Compound; Space group; System; Functional; Remark; Result
Ti₃Te₄; -; (110) thin film, thickness ~7 Å, S replacing the outermost Te atoms; TASK; -; "density of states within about 0.2 eV of the Fermi level 0.287 states/eV per atom; spin polarisation near the Fermi level 100 %; largest spin moment on one atom 1.310 μB"
BaIrAs₂ (0 0 1); Cmcm; 4.5-Å-thick slab; r2SCAN; -; work function 2.9 eV
IrCo₄ (1 0 1); I4/m; 8.9-Å-thick slab; PET-OMat-S (machine-learned potential); -; surface energy 2.5 J/m2
PtNi₂Cu₃; R3̄m; -; PBEsol+DMFT; -; "largest lasting moment of a d shell in the paramagnet 0.594 μB; largest instantaneous moment of a d shell 1.019 μB; mass enhancement of the quasiparticles 2.004"
InLaGa; P-62m; -; PET-OMAD-S (machine-learned potential); -; formation energy -0.6 eV/atom
Mg2ZnCdSSe3; Cm; -; WC; -; hole mass (harmonic mean over directions) 0.411 m_e
HfZr₄CN₄ (0 1 0); Imm2; 9.1-Å-thick slab; r2SCAN; -; "mean distance to the nearest neighbour 2.192 Å; distance between the film's outermost nuclei 7.051 Å; shortest distance between two atoms 2.069 Å"
TiNbSi₄ (1 0 0); C2/m; 13.6-Å-thick slab; r2SCAN+SOC; -; work function 4.3 eV
Au₅Ag₂; P1̄; neutral Au(Ag), 28-site supercell; r2SCAN; -; density of states within about 0.4 eV of the Fermi level 0.260 states/eV per atom
CrB-type YSi; -; Pt(Y), 12.5% Pt doping; r2SCAN+SOC; -; density of states within about 0.4 eV of the Fermi level 0.471 states/eV per atom
Mg₃Cd₂ZnSe₆; P3m1; neutral V(Mg) (site 1 of 3), 48-site supercell; HSE06; -; "calculated widest gap near the Fermi level 1.717 eV; calculated gap between filled and empty levels 0.116 eV; net spin moment of the cell 2 μB; largest spin moment on one atom 0.343 μB"
VMo₂B₂ (1 0 1); P4/mbm; 5.5-Å-thick slab; r2SCAN+SOC; doubtful: it includes the strain energy of another functional's geometry; surface energy 3.6 J/m2
VAlF₅ (0 0 1); Immm; 7.6-Å-thick slab; HSE06; -; magnetic moment 0.4 μB/atom
ordered AlP₀.₂₅As₀.₇₅; Pmn2₁; Ti(Al) (site 3 of 4), 1-in-16 replacement; PBEsol+SOC; -; "net spin moment of the cell 1.001 μB; largest spin moment on one atom 0.762 μB; largest orbital moment on one atom, in size 0.020 μB"
MgCu₆Al; P6̄m2; neutral Al(Cu) (site 1 of 2), 24-atom supercell, elemental reference states; PBEsol; doubtful; formation energy 0.0 eV
CoPt; P4/nmm; (101) surface, 10.0 Å film; PET-OMat-S (machine-learned potential); -; surface energy 1.9 J/m2